Computed values

| Compound | Symmetry | System | lab value | Functional | Remark | Surface energy per unit area [J/m^2] |
|---|---|---|---|---|---|---|
| Ti5CN4 | Immm | (010) surface, 4.3 Å thick layer | - | PET-OMat-S (machine-learned potential) | - | 1.31 |
| TiWTe8 | P422 | (110) surface, 9.1 Å thick layer | - | SCAN | doubtful: it includes the strain energy of another functional's geometry | 0.21 |
| ferroelectric lithium niobate | R3c | (11-20) surface, 10.3 Å thick layer | - | PET-MAD-S 1.6 (machine-learned potential) | - | 1.17 |
| CaF2 (calcium fluoride) | Fm-3m | (111) surface, 12.7 Å thick layer | surface energy = 0.45 J/m² (single crystal, (111) face, low temperature, cleavage) | PET-MAD-S 1.6 (machine-learned potential) | - | 0.50 |
| CrSi2 (chromium disilicide) | I4/mmm | (110) surface, 13.1 Å thick layer | - | PW91 | doubtful: it includes the strain energy of another functional's geometry | 2.07 |
| PtNiGeSi | P21 | (100) surface, 14.6 Å thick layer | - | PBE | - | 0.60 |
| TiSi (titanium monosilicide) | Cmmm | (010) surface, 10.2 Å thick layer | - | PET-MAD-S 1.6 (machine-learned potential) | - | 1.30 |
| HgZnTe2 | R3m | (11-20) surface, 4.4 Å thick layer | - | WC | doubtful: it includes the strain energy of another functional's geometry | 0.25 |
| WC-type molybdenum mononitride | - | (11-20) surface, 8.5 Å thick layer | - | SevenNet-l3i5 (machine-learned potential) | - | 1.63 |
| sudburyite (palladium antimonide) | - | (11-20) surface, 8.2 Å thick layer | - | SevenNet-0 (machine-learned potential) | - | 0.57 |
| HfNbO4 | P4/mmm | (101) surface, 11.6 Å thick layer | - | PBE | - | 0.84 |
| L11 PtCu | R-3m | (10-10) surface, 6.3 Å film | - | PBE | - | 1.80 |
| greenockite (cadmium sulfide) | - | (10-10) surface, 7.3 Å thick layer | - | vdW-DF2 | doubtful: it includes the strain energy of another functional's geometry | 0.43 |
| wurtzite indium nitride | P63mc | (10-10) surface, 9.3 Å thick layer | - | PBEsol | - | 1.34 |
| K2ClI | R-3m | (11-20) surface, 11.4 Å film | - | PBEsol+D3(BJ) | doubtful: it includes the strain energy of another functional's geometry | 0.37 |
| PdSn4 | Ccce | (001) surface, 9.6 Å film | - | PET-OMAD-S (machine-learned potential) | - | 0.76 |